Simulation summary

According to hybrid DFT (HSE06), a Ti substitutional on Zr in m-ZrO2 (charge -1, spin 1/2, about C1 symmetry, nucleus: Zr with 7 O at 2.08 to 2.27 Å, 3.45 Å from the atom with the most spin) (remark: hardly checked against measurements for such a metal; the isotropic part is numerically unsure by about 3 MHz; the isotropic part lacks core polarization) has a smallest-magnitude principal value of the ⁹¹Zr hyperfine tensor of -2.56 MHz, a zirconium-91 principal hyperfine coupling (intermediate in magnitude) of -2.96 MHz and a ⁹¹Zr principal hyperfine coupling constant of largest magnitude of -3.22 MHz.

At the transition-state theory on r2SCAN+rVV10 level, a single Pt adatom at a close-packed step of Ag(100) (remark: this method missed its lab check on barriers; the adatom is metastable, as it's lower once it enters or rearranges the surface) shows a terrace hopping rate per path at 25 °C of 7.4e-07 s⁻¹, a terrace hopping rate per path at 100 °C of 0.0039 s⁻¹, a terrace hopping rate per path at 250 °C of 67 s⁻¹ and a terrace hopping rate per path at 400 °C of 15000 s⁻¹.

According to rev-vdW-DF2, the band of the C-H stretch of CH2 bonded to C and two Rh (the lower in wavenumber of 2 such; one mode per cell) at the reacting site before the step Et* + H* → C2H6 (earlier: C2H6 dissociates at a bond to H) on pristine Rh(111) slab (1.0 nm² surface cell) has a mean internuclear distance r of the bonds taking part in the stretch of 1.167 Å.

According to DFT (PBEsol), the band of the antisymmetric Mo-O stretch of O bonded to Mo (one mode per cell) at the reacting site after the step Si-H* + MoO2Cl2 → Si-MoO2Cl* + HCl on Si(100)-(2×1), with one H on each dimer atom (1.2 nm² cell) (remark: not checked against measurements; another conformer than in r2SCAN+rVV10; the product may have lower forms) has an IR intensity per cell with the field normal to the surface of 1.6 km/mol.